Simulation summary

Calculations on SrIr2P2 (P3221) with r²SCAN yield a hole mass (in the ab plane) of 0.87 m_e and a hole mass (along c) of 0.37 m_e.
Calculations on Ti3VSb2(PO4)6 (R3) with r2SCAN+U yield a hole mass (along c) of 16 m_e.
Calculations on Tl₂Ge₂Se₅ (No. 15) with r2SCAN+rVV10 yield a hole mass (along b) of 0.89 m_e, a hole mass (at 7° from c) of 1.6 m_e and a hole mass (at 7° from the normal to the bc plane) of 2.0 m_e.
Calculations on CsTlRuBr6 (P312) with r2SCAN+rVV10 yield a hole mass (in the ab plane) of 5.9 m_e and a hole mass (along c) of 24 m_e.
Calculations on Na₂AlCrF₈ (No. 65) with r2SCAN+U yield a hole mass (along a) of 33 m_e.
Calculations on CePuO4 (R-3m) with r²SCAN yield a hole mass (in the ab plane) of 9.1 m_e and a hole mass (along c) of 1.6 m_e.
Calculations on Li₂NiMn₂TiO₈ (No. 12) with r2SCAN+U yield a hole mass (at 18° from the normal to the ab plane) of 1.2 m_e and a hole mass (along b) of 3.1 m_e.
With r2SCAN+rVV10, we obtain for GeSCl (Cm) a hole mass (along b) of 1.1 m_e, a hole mass (at 14° from a) of 1.1 m_e and a hole mass (at 14° from the normal to the ab plane) of 3.3 m_e.
With r2SCAN+rVV10, we obtain for NaGaTeSe (Cc) a hole mass (normal to the ab plane) of 0.36 m_e, a hole mass (along b) of 0.82 m_e and a hole mass (along a) of 1.2 m_e.
With r²SCAN, we obtain for CsBeAsO4 (Pna21) a hole mass (along a) of 2.7 m_e, a hole mass (along b) of 4.5 m_e and a hole mass (along c) of 19 m_e.
Calculations on C28H26N2Te2 (P-1) with r2SCAN+rVV10 yield a hole mass (at 7° from b) of 1.2 m_e and a hole mass (at 7° from the normal to the bc plane) of 3.0 m_e.
With r2SCAN+rVV10, we obtain for Cs3Rb3CaCl8 (R-3m) a hole mass (in the ab plane) of 5.9 m_e and a hole mass (along c) of 3.8 m_e.
Calculations on C₈H₂Cu₂N₁₂O (No. 15) with r2SCAN+rVV10 yield a hole mass (along c) of 1.3 m_e.
Calculations on CaAgSF (No. 129) with r²SCAN yield a hole mass (in the ab plane) of 0.86 m_e.
With r2SCAN+rVV10, we obtain for KCuTcCl6 (P-31c) a hole mass (in the ab plane) of 22 m_e.
Calculations on K₂HgSnTe₂Se₂ (No. 42) with r2SCAN+rVV10 yield a hole mass (along a) of 0.33 m_e, a hole mass (along c) of 0.98 m_e and a hole mass (along b) of 5.7 m_e.
Calculations on Cs₈O₃Cl₂ (No. 12) with r2SCAN+rVV10 yield a hole mass (along c) of 3.8 m_e, a hole mass (along b) of 14 m_e and a hole mass (normal to the bc plane) of 45 m_e.
Calculations on Cu₃MoO₃F₃ (No. 146) with r²SCAN yield a hole mass (in the ab plane) of 21 m_e and a hole mass (along c) of 20 m_e.
With r2SCAN+U, we obtain for CaFe₂NpO₆ (No. 1) a hole mass (at 19° from the normal to the ac plane) of 6.8 m_e, a hole mass (at 20° from [101]) of 11 m_e and a hole mass (at 11° from [10−1]) of 15 m_e.
With r2SCAN+rVV10, we obtain for CH₃O₄PZn (No. 148) a hole mass (in the ab plane) of 9.1 m_e and a hole mass (along c) of 4.5 m_e.
Calculations on Tl₃Pm₂ErTe₆ (No. 12) with r2SCAN+rVV10 yield a hole mass (normal to the ab plane) of 0.17 m_e, a hole mass (along b) of 0.26 m_e and a hole mass (along a) of 0.26 m_e.
With r²SCAN, we obtain for Ba₃ZnON₂ (No. 123) a hole mass (in the ab plane) of 0.77 m_e and a hole mass (along c) of 1.4 m_e.
With r²SCAN, we obtain for ThZrGe₂O₈ (No. 119) a hole mass (in the ab plane) of 0.74 m_e and a hole mass (along c) of 12 m_e.
With r2SCAN+rVV10, we obtain for Na₃PaSn₂Se₆ (No. 12) a hole mass (along a) of 0.47 m_e, a hole mass (along b) of 0.54 m_e and a hole mass (normal to the ab plane) of 6.5 m_e.